Simulation summary

| Formula | Space group | Functional | Static dielectric constant |
|---|---|---|---|
| KNi₂S₃ | R3̄m | r²SCAN | 13 |
| Na₂PdAs₂ | Cmcm | r²SCAN+rVV10 | 20 |
| dysprosium dititanate | Fd3̄m | r²SCAN | 222 |
| Ge₂TeSe | R3m | r²SCAN+rVV10 | 73 |
| dipotassium tetrafluoroberyllate | Pnma | r²SCAN+rVV10 | 6 |
| Tl2Hg3SeS3 | Cc | r²SCAN+rVV10 | 21 |
| KBeScTe₃ | Cmcm | r²SCAN | 14 |
| Tc5ZnGa3Si6 | C2 | r²SCAN | 47 |
| RbAgSe | Pnma | r²SCAN+rVV10 | 6 |
| caesium hexafluoroarsenate | R3̄ | r²SCAN | 4 |
| NaCdF3 | Cmcm | r²SCAN | 14 |
| Ga₃AsO₆ | P3̄ | r²SCAN+D4 | 10 |
| defect chalcopyrite mercury selenogallate | - | r²SCAN+rVV10 | 12 |
| Mg₆SbPN₂ | P4/mmm | r²SCAN | 34 |
| ilmenite sodium metaantimonate | R3̄ | r²SCAN+rVV10 | 7 |
| Pb3(CN2)S2 | C2/m | r²SCAN+rVV10 | 66 |